| Formula | Symmetry | System | Theory | Remark | Result |
|---|---|---|---|---|---|
| tetragonal BiZrEr | P4/nmm | at 4.5 GPa | HSE06 | - | spin polarisation near the Fermi level -74.69 %; largest spin moment on one atom 2.284 μB |
| orthorhombic Co2RuGeSi2 | Amm2 | +2% uniaxial strain along [001] | PBEsol | - | spin polarisation near the Fermi level -32.83 %; largest spin moment on one atom 0.665 μB; energy relative to the unstrained cell 2.221 meV/atom; uniaxial stress, positive in tension 3.236 GPa |
| tetragonal Mn2UGe2 | I4/mmm | - | HSE06 | - | spin polarisation near the Fermi level -5.38 %; largest spin moment on one atom 3.584 μB |
| orthorhombic NiCo5NbTi | Pmm2 | on the lattice of TiNbCo5Al | MS1 | - | spin polarisation near the Fermi level -79.87 %; largest spin moment on one atom 1.569 μB |
| tetragonal ZrPr2O2 | I4/mmm | - | LDA | - | spin polarisation near the Fermi level 59.20 %; largest spin moment on one atom 1.813 μB |
| hexagonal VCr2TiC2 | P63/mmc | on the lattice of TiCr2AlC2 | PBEsol | - | spin polarisation near the Fermi level 0.66 % |
| tetragonal Ir2FeHf3 | P4/mmm | +1.2% biaxial strain in the (001) plane | LDA | - | spin polarisation near the Fermi level 23.51 %; largest spin moment on one atom 1.029 μB |
| trigonal ZnCo3Mn5V3 | P3m1 | on the lattice of Nb3Mn5Co3Zn | r2SCAN | doubtful: the cells may be in different spin or electronic states, so their differences needn't come from the stated change | spin polarisation near the Fermi level -11.66 % |
| tetragonal MnNi3Y2Ge4 | P-4m2 | -2.4% biaxial strain in the (001) plane, other dimensions held | r2SCAN | doubtful | spin polarisation near the Fermi level 6.38 %; energy relative to the unstrained cell 17.06 meV/atom |
| cubic Sn3U | Pm-3m | - | r2SCAN | not the ground state; doubtful | spin polarisation near the Fermi level 24.87 %; shear modulus (Hill average) 30.20 GPa; Young's modulus (Hill average) 77.78 GPa; elastic constant C11 95.18 GPa; elastic constant C12 44.00 GPa; elastic constant C44 33.73 GPa |
| HfZrMoS6 | P-31c | - | r²SCAN+D3(BJ) | - | spin polarisation near the Fermi level 94.36 %; largest spin moment on one atom 1.617 μB |
| orthorhombic RuPbO3 | Pnma | at 8 GPa | PBEsol | doubtful: the cell's symmetry or starting geometry may have kept it from a lower structure | spin polarisation near the Fermi level -7.16 %; largest spin moment on one atom 0.332 μB |
| rhombohedral TiTaCa2O6 | R3 | on the lattice of Ca2TaPbO6 | r2SCAN | - | spin polarisation near the Fermi level 100 %; largest spin moment on one atom 0.813 μB |
| Mn3Cr5Fe3Si5 | R3m | +1.5% biaxial strain in the (0001) plane | r²SCAN+rVV10 | doubtful | spin polarisation near the Fermi level 22.40 %; largest spin moment on one atom 3.056 μB |
| Mn6NiBi2 | P-62m | -3% biaxial strain in the (10-10) plane, other dimensions held | HSE06 | doubtful | spin polarisation near the Fermi level 14.67 % |
| cubic CrNaF6 | Fm-3m | on the lattice of NaMoF6 | MS-PBEl | - | spin polarisation near the Fermi level 100 %; largest spin moment on one atom 1.107 μB |
| hexagonal PdFeS2 | P-6m2 | at 16 GPa | HSE06 | doubtful | spin polarisation near the Fermi level 47.33 %; largest spin moment on one atom 2.787 μB |
| rhombohedral RhLa2CaO6 | R-3 | -2.25% biaxial strain in the (0001) plane, other dimensions held | PBEsol | - | spin polarisation near the Fermi level -83.02 %; largest spin moment on one atom 0.533 μB; energy relative to the unstrained cell 14.42 meV/atom; mean in-plane stress, positive in tension -8.215 GPa |
| tetragonal Sn4Au4EuSr | P4mm | - | r2SCAN | - | spin polarisation near the Fermi level 39.87 %; largest spin moment on one atom 6.522 μB |
| monoclinic V3CuO8 | C2/m | +1% biaxial strain in the (010) plane | r2SCAN | - | spin polarisation near the Fermi level 16.65 %; largest spin moment on one atom 0.783 μB; mean in-plane stress, positive in tension 0.833 GPa |
| cubic PbCo2Mn | Fm-3m | +0.75% uniaxial strain along [001] | PBEsol | doubtful | spin polarisation near the Fermi level 47.10 % |
| BaMoSe3 | P63/mmc | - | optPBE-vdW | - | spin polarisation near the Fermi level 63.64 %; largest spin moment on one atom 1.200 μB |
| cubic InPdCoHf | P-43m | - | r2SCAN | - | spin polarisation near the Fermi level 29.10 % |
| hexagonal InZnCe | P63/mmc | +2.25% biaxial strain in the (11-20) plane | PBEsol | - | spin polarisation near the Fermi level 59.40 %; largest spin moment on one atom 0.730 μB; energy relative to the unstrained cell 7.841 meV/atom; mean in-plane stress, positive in tension 2.307 GPa |
| CrPt6Cu | Fm-3m | at 6 GPa | PBEsol | - | spin polarisation near the Fermi level 21.49 %; largest spin moment on one atom 2.305 μB |
| hexagonal Al2AuNi3 | P6/mmm | on the lattice of Ni3AuIn2 | r2SCAN | - | spin polarisation near the Fermi level -20.06 % |
| monoclinic In2Co2Pd3 | C2/m | -1.5% biaxial strain in the (100) plane | PBEsol | - | spin polarisation near the Fermi level -49.63 %; largest spin moment on one atom 1.501 μB; energy relative to the unstrained cell 2.991 meV/atom; mean in-plane stress, positive in tension -2.294 GPa |
| rhombohedral CoGaF6 | R-3 | - | PBEsol+U | - | spin polarisation near the Fermi level -100 %; largest spin moment on one atom 3.300 μB |
| monoclinic Sn2VS3Te2Se | Cm | - | MS0 | - | spin polarisation near the Fermi level 22.80 %; largest spin moment on one atom 1.520 μB |
| cubic TiNaCs2Cl6 | Fm-3m | at 1.5 GPa | PBEsol | - | spin polarisation near the Fermi level 100 %; largest spin moment on one atom 0.824 μB |
| cubic MnAu3NaTe4 | P-43m | on the lattice of NaAu3TiTe4 | rMS-RPBEl | - | spin polarisation near the Fermi level 24.11 %; largest spin moment on one atom 3.813 μB |
| hexagonal AlZnNd | P-62m | - | v2-sregTM | - | spin polarisation near the Fermi level 70.48 %; largest spin moment on one atom 3.179 μB |